DFT results

[DFT-PBEsol] Ta2Mo3VC3 (P3m1): bulk modulus = 270 GPa
[SevenNet-l3i5 (machine-learned potential)] ZrPtCu2 (P4/mmm): bulk modulus = 124 GPa
[DFT-PBEsol] Ga2AlB2As5 (R3m): bulk modulus = 86 GPa
[DFT-PBEsol] Lu2S2Se (Immm): bulk modulus = 56 GPa
[DFT-PBEsol] Mg3Pt6CoNi2 (C2/m): bulk modulus = 187 GPa
[DFT-PBEsol] In4PBiSb2 (Amm2): bulk modulus = 44 GPa
[PET-OMat-S (machine-learned potential)] Cu2ZrSTe2 (C2/m): bulk modulus = 42 GPa
[PET-OMat-S (machine-learned potential)] NbPdS2 (P-6m2): bulk modulus = 96 GPa
[PET-OMAD-S (machine-learned potential)] Ti2RuAgAl2 (P-6m2): bulk modulus = 140 GPa
[DFT (LDA)] ZrTeHI (R3m): bulk modulus = 40 GPa
[rVV10] As4SO3 (P1): bulk modulus = 26 GPa
[PET-MAD-S 1.6 (machine-learned potential)] Cs2AcLaSe3S (Pm): bulk modulus = 34 GPa
[PET-OMAD-S (machine-learned potential)] ScHf2Rh3 (P4/mmm) (remark: doubtful: it relaxed to a cell whose proportions differ from the given one's by over 8%): bulk modulus = 158 GPa
[PET-OMAD-S (machine-learned potential)] TiRuRhAl (P4mm): bulk modulus = 202 GPa
[DFT-PBEsol] Y4SeS3Te2 (C2): bulk modulus = 47 GPa
[DFT-PBEsol] CsKZrF6 (P312): bulk modulus = 16 GPa
[DFT-PBEsol] TiTa3V2N6 (R32): bulk modulus = 339 GPa
[MACE-MPA-0 (machine-learned potential)] Sr2AgCuSe4 (C2/m): bulk modulus = 36 GPa
[DFT-PBEsol] Ba2GaBiO6 (Fm-3m): bulk modulus = 130 GPa
[DFT-r2SCAN] CaPbF4 (P4/mmm): bulk modulus = 83 GPa
[PET-OMat-S (machine-learned potential)] Rh2CuGe (P4/mmm): bulk modulus = 187 GPa
[DFT-r2SCAN] MoNiSi2 (P4/nmm): bulk modulus = 207 GPa
[DFT-HSE06] Sn3Si2 (I4_1/amd): bulk modulus = 59 GPa
[PET-OMat-S (machine-learned potential)] NiPtTe10 (C2/m): bulk modulus = 26 GPa
[PET-OMat-S (machine-learned potential)] AlIn3SbAs3 (Pm): bulk modulus = 47 GPa
[PET-MAD-S 1.6 (machine-learned potential)] Zr3VIn2C2 (P3m1): bulk modulus = 103 GPa
[DFT-PBEsol] Ni3S (Cmcm): bulk modulus = 165 GPa
[DFT (LDA)] MgZr2Al (P4/mmm): bulk modulus = 87 GPa
[DFT-PBEsol] Na3LuF6 (R3): bulk modulus = 41 GPa
[rev-vdW-DF2] Al2BiSe (R-3m): bulk modulus = 54 GPa
[PET-OMat-S (machine-learned potential)] Ga4AlInN4SbP (Cm): bulk modulus = 103 GPa
[PET-OMAD-S (machine-learned potential)] Ti2CuPdGa2 (P-6m2): bulk modulus = 133 GPa